Relaxed structures from a DFT study of interstitial Fe at the Frank partial of vacancy type in Si (Fd-3m)

They can include metastable forms and reference structures, such as a clean host or a free molecule. Learned potentials proposed many of the starting structures, and made any amorphous part.

The defect in the dipole's cell (FeSi616, charge -2), relaxed in r2SCAN:
617
Lattice="21.269 -20.057 -2.2998 19.0102 20.057 1.6686 0 0 15.3992" pbc="T T T"
Si 34.026 -6.028 -0.578
Si 34.046 -3.632 -0.602
Si 29.528 -3.137 -0.594
Si 36.283 -2.779 -0.608
Si 31.85 -7.04 -0.544
Si 22.997 -13.395 -0.354
Si 23.026 -11.046 -0.36
Si 29.72 -10.605 -0.438
Si 25.253 -10.184 -0.389
Si 25.28 -7.831 -0.39
Si 20.74 -7.298 -0.354
Si 27.459 -6.835 -0.426
Si 20.733 -4.99 -0.352
Si 27.496 -4.476 -0.407
Si 22.936 -4.221 -0.362
Si 18.599 -1.136 -0.376
Si 18.442 -17.275 -0.325
Si 20.713 -16.526 -0.336
Si 20.742 -14.177 -0.333
Si 16.19 -13.315 -0.292
Si 16.202 -10.954 -0.287
Si 18.484 -10.338 -0.323
Si 18.5 -8.02 -0.333
Si 14.017 -6.881 -0.29
Si 14.034 -4.547 -0.328
Si 16.34 -4.167 -0.344
Si 22.808 -1.936 -0.321
Si 24.937 -1.136 -0.278
Si 11.758 -9.716 -0.189
Si 11.728 -7.329 -0.159
Si 24.935 1.13 -0.194
Si 7.355 -6.058 -0.08
Si 27.247 1.302 -0.092
Si 7.389 -3.642 -0.038
Si 9.658 -2.89 -0.044
Si 0.579 0.391 0.032
Si 2.822 -0.386 0.052
Si 7.308 0.433 0.135
Si 9.543 -0.353 0.244
Si 33.028 -0.417 1.239
Si 30.823 0.414 1.202
Si 30.723 -3.88 1.313
Si 32.908 -2.85 1.32
Si 13.177 -1.367 1.273
Si 39.715 -0.379 1.321
Si 37.473 0.398 1.304
Si 30.713 -6.31 1.387
Si 15.455 -1.134 1.428
Si 30.633 2.947 1.405
Si 32.902 3.673 1.385
Si 32.927 6.086 1.418
Si 26.372 -13.267 1.544
Si 26.403 -10.892 1.531
Si 28.581 -9.889 1.493
Si 28.617 -7.502 1.484
Si 24.126 -7.149 1.543
Si 26.313 -3.884 1.533
Si 15.42 1.132 1.525
Si 28.553 7.358 1.497
Si 28.518 9.742 1.527
Si 21.864 -17.29 1.586
Si 24.121 -16.495 1.577
Si 17.322 -14.12 1.625
Si 24.145 -14.134 1.568
Si 19.599 -13.422 1.598
Si 19.626 -11.084 1.597
Si 21.88 -10.32 1.57
Si 15.109 -10.093 1.646
Si 21.899 -7.987 1.567
Si 15.107 -7.748 1.63
Si 17.398 -7.24 1.595
Si 17.419 -4.941 1.582
Si 24.123 -4.82 1.558
Si 19.639 -4.226 1.574
Si 12.963 -3.655 1.595
Si 19.63 -1.919 1.55
Si 21.781 -1.157 1.598
Si 21.738 1.144 1.645
Si 17.528 1.953 1.592
Si 23.954 4.168 1.639
Si 26.26 4.542 1.615
Si 26.269 6.883 1.598
Si 21.779 8.035 1.647
Si 21.794 10.354 1.648
Si 24.076 10.976 1.614
Si 24.09 13.337 1.627
Si 12.835 -10.645 1.719
Si 26.095 -1.59 1.684
Si 23.898 1.89 1.711
Si 17.347 4.233 1.673
Si 12.759 4.433 1.738
Si 19.551 5.005 1.658
Si 19.538 7.313 1.671
Si 14.977 7.82 1.714
Si 15.012 10.18 1.72
Si 17.241 11.049 1.688
Si 17.273 13.402 1.689
Si 19.53 14.187 1.667
Si 19.562 16.537 1.677
Si 21.835 17.288 1.667
Si 8.41 -7 1.83
Si 10.655 -6.372 1.791
Si 10.659 -3.954 1.839
Si 12.789 6.811 1.756
Si 10.559 10.613 1.776
Si 3.974 -3.557 1.916
Si 6.244 -2.809 1.904
Si 10.686 3.145 1.934
Si 6.228 3.651 1.941
Si 6.243 6.043 1.916
Si 8.417 7.049 1.884
Si 6.195 -0.396 2.035
Si 27.725 0.109 1.964
Si 3.96 0.4 1.989
Si 3.994 2.792 1.952
Si 10.559 0.678 2.226
Si 29.73 -0.674 2.985
Si 12.6 -0.119 3.14
Si 36.278 -2.782 3.241
Si 36.34 -0.389 3.222
Si 34.112 0.416 3.19
Si 31.857 -7.042 3.309
Si 34.03 -6.033 3.274
Si 34.04 -3.64 3.25
Si 29.601 -3.145 3.253
Si 34.039 2.829 3.295
Si 36.307 3.574 3.278
Si 29.721 -10.604 3.411
Si 27.488 -6.803 3.423
Si 27.517 -4.424 3.436
Si 16.46 -1.897 3.37
Si 14.21 1.591 3.445
Si 29.623 3.99 3.36
Si 29.621 6.404 3.402
Si 31.867 7.025 3.359
Si 18.444 -17.274 3.527
Si 20.716 -16.524 3.515
Si 20.745 -14.174 3.518
Si 23.001 -13.388 3.496
Si 23.034 -11.036 3.49
Si 18.481 -10.341 3.527
Si 25.264 -10.168 3.461
Si 18.497 -8.022 3.517
Si 25.297 -7.808 3.46
Si 20.737 -7.3 3.496
Si 20.729 -4.993 3.498
Si 14.034 -4.546 3.522
Si 16.34 -4.167 3.505
Si 22.93 -4.221 3.49
Si 22.767 -1.939 3.54
Si 18.605 -1.136 3.465
Si 18.55 1.165 3.51
Si 25.174 7.762 3.526
Si 25.169 10.109 3.526
Si 27.441 10.67 3.467
Si 16.184 -13.321 3.558
Si 16.199 -10.959 3.563
Si 14.017 -6.88 3.56
Si 24.879 -1.124 3.6
Si 20.698 1.93 3.555
Si 27.32 3.667 3.553
Si 13.958 3.878 3.638
Si 20.649 4.237 3.575
Si 16.15 4.828 3.609
Si 22.869 4.95 3.562
Si 16.144 7.156 3.631
Si 22.885 7.25 3.563
Si 18.373 7.998 3.602
Si 18.392 10.332 3.608
Si 20.648 11.097 3.579
Si 13.899 13.279 3.643
Si 20.676 13.436 3.586
Si 16.128 14.145 3.619
Si 22.954 14.138 3.56
Si 16.155 16.508 3.615
Si 18.414 17.302 3.606
Si 11.757 -9.716 3.661
Si 11.727 -7.329 3.691
Si 24.848 1.143 3.686
Si 11.653 7.506 3.696
Si 11.696 9.895 3.695
Si 13.871 10.903 3.651
Si 7.355 -6.057 3.77
Si 7.389 -3.641 3.812
Si 9.658 -2.89 3.806
Si 27.128 1.371 3.832
Si 9.558 6.317 3.807
Si 2.824 -0.387 3.903
Si 0.581 0.391 3.884
Si 7.363 2.866 3.869
Si 9.54 3.889 3.854
Si 7.31 0.432 3.986
Si 9.545 -0.353 4.095
Si 30.725 0.368 4.971
Si 13.182 -1.367 5.122
Si 32.966 -0.416 5.073
Si 30.72 -6.308 5.238
Si 30.733 -3.879 5.198
Si 32.911 -2.854 5.178
Si 39.713 -0.379 5.17
Si 37.47 0.398 5.156
Si 30.616 2.911 5.241
Si 32.887 3.658 5.233
Si 28.584 -9.885 5.342
Si 28.622 -7.495 5.337
Si 15.461 -1.134 5.275
Si 32.919 6.077 5.269
Si 28.549 7.356 5.347
Si 21.865 -17.289 5.436
Si 24.122 -16.494 5.426
Si 24.146 -14.131 5.417
Si 19.597 -13.423 5.447
Si 26.374 -13.264 5.393
Si 19.626 -11.084 5.446
Si 26.406 -10.888 5.381
Si 21.882 -10.318 5.419
Si 21.902 -7.985 5.416
Si 17.394 -7.242 5.444
Si 24.131 -7.142 5.391
Si 17.415 -4.944 5.431
Si 24.129 -4.813 5.404
Si 19.634 -4.228 5.425
Si 26.321 -3.862 5.384
Si 12.964 -3.654 5.445
Si 19.608 -1.921 5.405
Si 15.426 1.132 5.368
Si 17.535 1.952 5.431
Si 26.259 6.904 5.449
Si 28.518 9.742 5.376
Si 17.319 -14.123 5.474
Si 15.106 -10.096 5.495
Si 15.105 -7.751 5.48
Si 26.079 -1.571 5.537
Si 21.752 -1.154 5.458
Si 21.685 1.147 5.499
Si 17.348 4.231 5.521
Si 23.94 4.182 5.492
Si 26.244 4.571 5.469
Si 19.55 5.004 5.505
Si 19.538 7.312 5.518
Si 21.78 8.033 5.493
Si 21.794 10.353 5.496
Si 17.241 11.049 5.539
Si 24.076 10.975 5.459
Si 24.09 13.337 5.475
Si 17.272 13.401 5.541
Si 19.529 14.186 5.518
Si 19.561 16.536 5.528
Si 21.834 17.287 5.518
Si 12.833 -10.648 5.568
Si 10.656 -6.371 5.641
Si 23.825 1.91 5.579
Si 12.76 4.434 5.59
Si 12.789 6.813 5.609
Si 14.978 7.821 5.565
Si 15.011 10.181 5.571
Si 10.56 10.612 5.629
Si 8.411 -7 5.679
Si 10.66 -3.953 5.688
Si 8.417 7.05 5.734
Si 3.976 -3.559 5.765
Si 6.245 -2.809 5.754
Si 27.689 0.144 5.838
Si 3.962 0.4 5.838
Si 3.995 2.792 5.801
Si 10.688 3.144 5.785
Si 6.228 3.651 5.791
Si 6.244 6.043 5.766
Si 6.197 -0.397 5.885
Si 10.563 0.677 6.077
Si 29.7 -0.652 6.846
Si 12.607 -0.117 6.99
Si 34.08 0.411 7.025
Si 34.026 -6.027 7.129
Si 34.031 -3.634 7.116
Si 29.588 -3.12 7.119
Si 36.272 -2.78 7.097
Si 36.318 -0.387 7.063
Si 34.03 2.824 7.142
Si 36.301 3.571 7.126
Si 31.847 -7.022 7.175
Si 16.454 -1.898 7.224
Si 29.617 3.974 7.206
Si 29.618 6.393 7.246
Si 31.863 7.021 7.209
Si 23.001 -13.388 7.345
Si 23.034 -11.035 7.339
Si 29.722 -10.604 7.26
Si 25.264 -10.166 7.31
Si 25.297 -7.806 7.309
Si 20.736 -7.301 7.344
Si 27.487 -6.798 7.273
Si 20.729 -4.994 7.346
Si 27.516 -4.418 7.289
Si 22.931 -4.222 7.337
Si 18.597 -1.136 7.323
Si 14.222 1.59 7.294
Si 27.441 10.671 7.317
Si 18.44 -17.274 7.376
Si 20.713 -16.524 7.363
Si 20.744 -14.174 7.367
Si 16.181 -13.323 7.407
Si 16.197 -10.961 7.412
Si 18.48 -10.343 7.376
Si 18.496 -8.024 7.366
Si 14.016 -6.882 7.41
Si 14.033 -4.547 7.372
Si 16.338 -4.168 7.355
Si 22.753 -1.941 7.389
Si 18.527 1.165 7.365
Si 20.667 1.934 7.415
Si 27.305 3.696 7.399
Si 20.641 4.241 7.427
Si 22.86 4.959 7.417
Si 22.879 7.258 7.416
Si 25.167 7.777 7.378
Si 25.166 10.119 7.377
Si 20.65 11.094 7.429
Si 20.677 13.434 7.436
Si 22.955 14.135 7.41
Si 11.756 -9.717 7.511
Si 11.727 -7.33 7.54
Si 24.861 -1.121 7.453
Si 24.795 1.147 7.528
Si 13.961 3.876 7.488
Si 16.152 4.826 7.459
Si 16.146 7.155 7.48
Si 11.652 7.51 7.548
Si 18.376 7.996 7.452
Si 18.394 10.33 7.457
Si 13.87 10.903 7.504
Si 13.898 13.279 7.499
Si 16.127 14.145 7.471
Si 16.148 16.508 7.469
Si 18.409 17.301 7.457
Si 7.355 -6.058 7.62
Si 11.694 9.901 7.551
Si 7.39 -3.642 7.662
Si 9.659 -2.89 7.656
Si 0.582 0.391 7.731
Si 27.06 1.415 7.671
Si 7.363 2.865 7.718
Si 9.54 3.89 7.704
Si 9.558 6.316 7.656
Si 2.825 -0.388 7.751
Si 7.311 0.432 7.835
Si 9.546 -0.353 7.945
Si 30.74 0.36 8.843
Si 32.983 -0.408 8.94
Si 32.901 -2.839 9.045
Si 13.18 -1.366 8.974
Si 39.709 -0.378 9.013
Si 37.464 0.399 8.996
Si 30.701 -6.269 9.104
Si 30.694 -3.817 9.098
Si 15.458 -1.134 9.13
Si 30.611 2.898 9.092
Si 32.88 3.654 9.082
Si 32.916 6.072 9.118
Si 26.373 -13.266 9.241
Si 26.404 -10.89 9.229
Si 28.584 -9.887 9.188
Si 28.62 -7.499 9.186
Si 24.127 -7.143 9.239
Si 26.323 -3.862 9.24
Si 15.425 1.132 9.227
Si 28.548 7.352 9.194
Si 28.518 9.738 9.223
Si 21.863 -17.289 9.285
Si 24.12 -16.495 9.275
Si 17.32 -14.122 9.323
Si 24.145 -14.133 9.266
Si 19.597 -13.423 9.296
Si 19.625 -11.084 9.295
Si 21.88 -10.319 9.268
Si 15.106 -10.097 9.344
Si 21.899 -7.985 9.264
Si 15.105 -7.752 9.329
Si 17.394 -7.243 9.294
Si 17.416 -4.944 9.28
Si 24.131 -4.812 9.253
Si 19.634 -4.228 9.273
Si 12.964 -3.654 9.295
Si 19.611 -1.922 9.259
Si 21.756 -1.154 9.316
Si 17.535 1.952 9.296
Si 23.934 4.184 9.341
Si 26.234 4.592 9.316
Si 26.254 6.918 9.297
Si 21.78 8.034 9.349
Si 21.794 10.354 9.349
Si 24.076 10.974 9.315
Si 24.091 13.336 9.327
Si 12.832 -10.651 9.418
Si 26.078 -1.564 9.378
Si 21.665 1.147 9.351
Si 23.799 1.913 9.431
Si 17.348 4.231 9.374
Si 12.761 4.432 9.439
Si 19.55 5.004 9.361
Si 19.539 7.312 9.372
Si 14.979 7.82 9.415
Si 15.012 10.18 9.421
Si 17.242 11.048 9.389
Si 17.273 13.4 9.391
Si 19.53 14.185 9.367
Si 19.563 16.535 9.376
Si 21.836 17.286 9.366
Si 8.411 -7.002 9.529
Si 10.656 -6.372 9.491
Si 10.66 -3.954 9.539
Si 12.791 6.811 9.457
Si 10.555 10.624 9.484
Si 3.975 -3.558 9.615
Si 6.245 -2.81 9.604
Si 27.646 0.195 9.622
Si 10.687 3.144 9.634
Si 6.228 3.651 9.639
Si 6.244 6.043 9.614
Si 8.417 7.05 9.581
Si 6.196 -0.397 9.735
Si 3.961 0.4 9.687
Si 3.995 2.792 9.65
Si 10.561 0.677 9.927
Si 29.639 -0.582 10.677
Si 12.603 -0.118 10.841
Si 36.284 -2.777 10.939
Si 36.334 -0.386 10.913
Si 34.107 0.42 10.879
Si 31.845 -7.025 11.018
Si 34.024 -6.023 10.979
Si 34.047 -3.627 10.963
Si 29.482 -3.148 11.034
Si 34.03 2.827 10.99
Si 36.299 3.572 10.975
Si 29.72 -10.602 11.109
Si 27.456 -6.854 11.118
Si 27.486 -4.501 11.145
Si 16.456 -1.898 11.076
Si 14.216 1.59 11.147
Si 29.613 3.969 11.056
Si 29.616 6.387 11.094
Si 31.86 7.018 11.058
Si 18.441 -17.274 11.224
Si 20.712 -16.526 11.213
Si 20.741 -14.177 11.216
Si 22.996 -13.396 11.194
Si 23.025 -11.047 11.189
Si 18.48 -10.343 11.225
Si 25.252 -10.187 11.159
Si 18.496 -8.024 11.215
Si 25.275 -7.836 11.158
Si 20.736 -7.302 11.194
Si 20.729 -4.994 11.195
Si 14.034 -4.547 11.222
Si 16.34 -4.168 11.205
Si 22.93 -4.224 11.186
Si 22.769 -1.943 11.244
Si 18.601 -1.135 11.177
Si 18.54 1.166 11.227
Si 27.298 3.713 11.233
Si 25.172 7.768 11.24
Si 25.168 10.112 11.233
Si 27.442 10.667 11.166
Si 16.181 -13.323 11.256
Si 16.198 -10.961 11.261
Si 14.017 -6.881 11.259
Si 24.881 -1.127 11.304
Si 20.684 1.932 11.285
Si 13.96 3.876 11.338
Si 20.646 4.239 11.282
Si 16.151 4.826 11.311
Si 22.866 4.955 11.274
Si 16.146 7.155 11.331
Si 22.883 7.254 11.27
Si 18.375 7.997 11.303
Si 18.394 10.33 11.308
Si 20.65 11.096 11.28
Si 20.677 13.435 11.286
Si 16.127 14.146 11.32
Si 22.955 14.136 11.261
Si 16.156 16.509 11.315
Si 18.414 17.302 11.303
Si 11.757 -9.717 11.36
Si 11.728 -7.33 11.39
Si 24.777 1.141 11.368
Si 11.653 7.509 11.395
Si 11.694 9.899 11.398
Si 13.87 10.905 11.353
Si 13.897 13.282 11.351
Si 7.356 -6.059 11.47
Si 7.389 -3.642 11.511
Si 9.658 -2.891 11.506
Si 27.027 1.442 11.474
Si 9.558 6.318 11.505
Si 2.821 -0.387 11.599
Si 0.576 0.391 11.578
Si 7.363 2.866 11.567
Si 9.54 3.89 11.553
Si 7.309 0.432 11.684
Si 9.544 -0.353 11.794
Si 30.783 0.453 12.632
Si 13.179 -1.367 12.824
Fe 29.35 -1.406 12.769
Si 32.989 -0.385 12.785
Si 37.469 0.399 12.849
Si 30.692 -6.299 12.945
Si 30.732 -3.848 12.911
Si 32.908 -2.825 12.879
Si 39.711 -0.378 12.867
Si 32.876 3.652 12.929
Si 28.579 -9.895 13.043
Si 28.607 -7.512 13.038
Si 15.457 -1.135 12.98
Si 30.603 2.904 12.953
Si 32.917 6.07 12.966
Si 28.552 7.35 13.045
Si 21.863 -17.29 13.135
Si 24.12 -16.497 13.126
Si 24.143 -14.135 13.117
Si 19.597 -13.424 13.146
Si 26.371 -13.27 13.092
Si 19.624 -11.086 13.145
Si 26.4 -10.897 13.08
Si 21.877 -10.324 13.119
Si 21.895 -7.992 13.115
Si 17.397 -7.24 13.144
Si 24.121 -7.157 13.091
Si 17.419 -4.942 13.131
Si 24.119 -4.829 13.104
Si 19.639 -4.227 13.124
Si 26.309 -3.902 13.082
Si 12.964 -3.655 13.145
Si 19.618 -1.92 13.111
Si 15.424 1.131 13.077
Si 17.532 1.952 13.148
Si 28.519 9.737 13.073
Si 17.32 -14.121 13.173
Si 15.109 -10.093 13.194
Si 15.108 -7.749 13.179
Si 26.159 -1.597 13.19
Si 21.764 -1.154 13.165
Si 21.703 1.147 13.219
Si 17.348 4.232 13.225
Si 23.95 4.176 13.196
Si 26.256 4.561 13.185
Si 19.551 5.004 13.212
Si 26.263 6.896 13.16
Si 19.539 7.312 13.222
Si 21.78 8.034 13.2
Si 21.794 10.354 13.199
Si 17.242 11.049 13.238
Si 24.077 10.974 13.166
Si 24.091 13.336 13.178
Si 17.273 13.401 13.239
Si 19.53 14.187 13.217
Si 19.562 16.537 13.225
Si 21.835 17.287 13.216
Si 12.836 -10.645 13.268
Si 10.656 -6.373 13.34
Si 27.792 0.144 13.33
Si 23.85 1.903 13.305
Si 12.76 4.432 13.288
Si 12.79 6.811 13.306
Si 14.978 7.82 13.264
Si 15.012 10.18 13.27
Si 10.555 10.622 13.329
Si 8.412 -7.002 13.378
Si 10.66 -3.954 13.388
Si 8.417 7.051 13.431
Si 3.974 -3.557 13.465
Si 6.244 -2.809 13.453
Si 3.958 0.401 13.536
Si 3.994 2.792 13.5
Si 10.686 3.145 13.484
Si 6.227 3.651 13.489
Si 6.243 6.044 13.464
Si 6.194 -0.397 13.584
Si 10.559 0.678 13.776
Si 29.941 -0.707 14.732
Si 12.601 -0.119 14.69
Si 34.116 0.421 14.727
Si 36.341 -0.387 14.769
Si 34.033 2.83 14.839
Si 36.302 3.573 14.825
Si 16.455 -1.898 14.925
Si 29.633 3.997 14.906
Si 31.868 7.025 14.907
Si 14.212 1.59 14.996
Si 29.623 6.405 14.953
Si 27.443 10.668 15.016
Si 18.541 1.165 15.075
Si 20.686 1.931 15.131
Si 27.34 3.632 15.096
Si 20.65 4.238 15.13
Si 22.871 4.952 15.12
Si 22.884 7.252 15.119
Si 25.174 7.767 15.088
Si 25.169 10.111 15.082
Si 20.649 11.097 15.129
Si 20.677 13.436 15.136
Si 22.955 14.137 15.111
Si 13.959 3.876 15.188
Si 16.15 4.827 15.16
Si 16.145 7.156 15.18
Si 11.653 7.507 15.243
Si 18.374 7.998 15.152
Si 11.695 9.897 15.243
Si 18.393 10.331 15.157
Si 13.871 10.903 15.201
Si 13.9 13.28 15.195
Si 16.129 14.146 15.168
Si 16.156 16.509 15.164
Si 18.414 17.302 15.154
Si 7.362 2.867 15.417
Si 9.539 3.891 15.403
Si 9.556 6.318 15.355
